First-principles data

With r²SCAN, we obtain for the neutral point defect V_Si in L21 Co₂TiSi (Si-rich regime) (remark: ends as Co on Si's site beside a vacancy of Co) an unrelaxed E_form of 4.48 eV and a variation of the total magnetic moment of -2 Bohr magnetons. Calculations on the point defect V_As in chalcopyrite MgGeAs₂ with r2SCAN with HSE06 band edges yield a number of unpaired spins in charge state +1 of 0.00, a number of unpaired spins in charge state 0 of 1 and a number of unpaired spins in charge state -1 of 0.00. With r²SCAN, we obtain for SrZnO₂ (space group Pnma, No. 62) an enthalpy of formation of -2.32 eV/atom. Calculations on the point defect Mg_Hf in Mg₂HfO₄ (space group C2/m, No. 12) with r2SCAN with HSE06 band edges (remark: further charges may be stable) yield a ZPL of the conduction-band-to-defect transition (initial charge state -1) of 3.42 eV, a Franck–Condon relaxation energy on electron trapping by the -1 charge state of 1.38 eV, an average phonon energy ⟨ħω⟩ for electron trapping at a defect of charge -1 of 59 meV, a S (Huang–Rhys, lower bound) for e⁻ capture at q = -1 of 23.2, a classical barrier for nonradiative electron capture in the -1 charge state of 0.76 eV and a free-to-bound emission peak (radiative electron capture, initial q = -1) of 2.05 eV. With r2SCAN+rVV10, we obtain for a (102)-oriented surface of C₁₄H₁₄Cl₂N₄Pb (space group P2/c, No. 13) (H termination above H and CH₂Cl) a calculated electronic band gap of the surface of 1.70 eV. Calculations on a (010)-oriented surface of Cd₃Zn₂TeSe₄ (space group Imm2, No. 44) (CdSe termination above Zn, from the bulk band edges) with HSE yield a conduction band minimum below the vacuum level of 4.32 eV. With r²SCAN, we obtain for a (010)-oriented surface of Sr₆Fe(CN₂)₂N₃ (space group P2₁2₁2, No. 18) (half a layer of N termination above C, N, Sr, Sr, SrN, FeN, SrN, Sr, Sr, N, C, 2 N and C) an unoccupied surface-state depth (E_c − E_ss) of 0.81 eV and an isotropic part of the surface stress tensor (positive for tension) of 0.1 N/m. Calculations on a (011)-oriented surface of Cu₂TiS₄ (space group Imma, No. 74) (half a layer of Cu termination above Cu and S) with r²SCAN yield an outward relaxation of surface Cu atoms relative to the slab center of -0.75 Å.